Computed values

1. Ca₅Ga₂P₄ (Cmce): DFT (r2SCAN) lattice constant a 5.623 Å, lattice constant b 13.03 Å, lattice constant c 16.36 Å, density 2.571 g/cm³, mean distance to the nearest neighbour 2.604 Å, shortest distance from P to its first shell of neighbours 2.442 Å
2. Pt₂Se₃TaTe₃ (Cm), 2 GPa: r2SCAN+D3(BJ) lattice constant a 18.93 Å, lattice constant b 3.748 Å, lattice constant c 5.957 Å, density 9.359 g/cm³, mean distance to the nearest neighbour 2.563 Å, shortest distance from Ta to its first shell of neighbours 2.453 Å